Within r2SCAN50+SOC, Sb₃AsNb₄O₁₆ (P1, #1) (remark: doubtful: the cell isn't fully relaxed) is found to have a volume per atom of 13.8 Å³/atom. BaSc₂Mg (Fm3̄m, #225) was studied in PBEsol, where its single-crystal elastic constant C44 equals 27.28 GPa, its orientationally averaged unscreened plasma frequency equals 2.438 eV, its ⟨ρλ⟩ (orientational average) equals 16.96 10⁻¹⁶ Ω m² and its ν_VRH equals 0.338. Within r2SCAN, Zr₂CuPdAl₂ (C2/m, #12) is found to have a volume per atom of 16.7 Å³/atom. Within optB86b-vdW, SnPbSeTe (C2) is found to have a formation enthalpy of -0.41 eV per atom. Within PET-OMat-S (machine-learned potential), CsNa₂LaCl₆ (R3, #146) is found to have a formation enthalpy of -2.26 eV per atom. RbNaO (R3̄m, #166) was studied in PBEsol (remark: doubtful: it relaxed to a cell whose proportions differ from the given one's by over 8%), where its mh* (harmonic average over directions) equals 7.146 m_e, its Voigt–Reuss–Hill shear modulus equals 5.10 GPa, its polycrystalline Young's modulus (Hill) equals 12.37 GPa, its single-crystal elastic constant C11 equals 38.57 GPa and its single-crystal elastic constant C12 equals 7.77 GPa. HfMo₂O₈ (hafnium molybdate) (P3̄m1, #164) (under biaxial strain of -1.2% in the (0001) plane) was studied in HSE06+BSE, where its binding energy of the first direct exciton equals 1.427 eV, its lowest dipole-allowed exciton energy equals 3.636 eV and its n(589 nm) with excitonic effects equals 2.036. Hg₂Zn₃S₅ (R3m, #160) (uniaxial [112̄0] strain of -1%) was studied in HSE06, where its mean transverse strain ε_trans equals 0.308 %. NbTaW₂Mo₄ (P4/mmm, #123) was studied in rSCAN (remark: doubtful: it includes the strain energy of another functional's geometry), where its formation enthalpy equals -0.11 eV per atom. Cu2IrAg (P4/mmm) was studied in HSE03, where its frequency of the lowest Γ-point optical mode (negative values denote imaginary frequencies) equals 22.92 cm-1. Within HSE06, Ag3WO3F3 (R3) is found to have a volume per atom of 14.9 Å³/atom. In₄GaSb₅ (Imm2, #44) was studied in PBEsol, where its formation enthalpy equals -0.08 eV per atom. Within PET-OMat-S (machine-learned potential), Ga₂AlInAs₃Sb (Cm, #8) is found to have a volume per atom of 26.6 Å³/atom. AlPS2Se2 (C2) was studied in TM, where its theoretical energy gap equals 1.74 eV. Experiment gives MgO (Fm-3m) a band gap of 7.8 eV (magnesia). MgO (magnesia) (Fm3̄m, #225) was studied in DD-r2SCANH, where its theoretical minimum vertical band gap equals 8.622 eV. Within PBEsol, CsRbNa₂BrCl₃ (Cm, #8) is found to have a volume per atom of 31.4 Å³/atom. delta-AuSn (uniaxial [11̄00] strain of +1%) was studied in r2SCAN (remark: doubtful: the k-mesh, or the interpolation on it, may be too coarse; without LO-TO splitting), where its highest optical phonon frequency at Γ equals 158 cm-1. Within SevenNet-0 (machine-learned potential), CaMgGe (P63/mmc) (remark: without LO-TO splitting) is found to have a highest optical phonon frequency at Γ of 261 cm-1. Within PBEsol, Ti2PdNi3Al2 (P-4m2) (+3% shear strain between [001] and [100]) (remark: without LO-TO splitting) is found to have a highest optical phonon frequency at Γ of 355 cm-1. In3Al2Sb2As3 (R3m) (+2% uniaxial strain along [1-100]) was studied in r2SCAN, where its unit-cell parameter a equals 4.389 angstrom, its c equals 52.97 angstrom, its ρ_calc equals 4.952 g/cm^3, its mean NN distance equals 2.600 angstrom, its minimum distance from Sb to its nearest neighbors equals 2.660 angstrom and its maximum first-shell Sb–neighbour separation r_max equals 2.836 angstrom. Within DD-r2SCANH, GaAlSe₂ (Pnma, #62) (constrained to the GaAlTe₂ lattice) (remark: doubtful: a control may not isolate what it is meant to, or may not be quite as described) is found to have a theoretical minimum vertical band gap of 2.674 eV. Within vdW-DF, In₃GaSb₂As₂ (P3m1, #156) is found to have a formation enthalpy of -0.16 eV per atom. ZnZrF6 (R-3) (-0.8% uniaxial strain along [0001]) was studied in PBEsol, where its static dielectric constant equals 7.2. Within PBEsol, Au3ZnAl2 (P4/mmm) is found to have a volume per atom of 15.8 Å³/atom.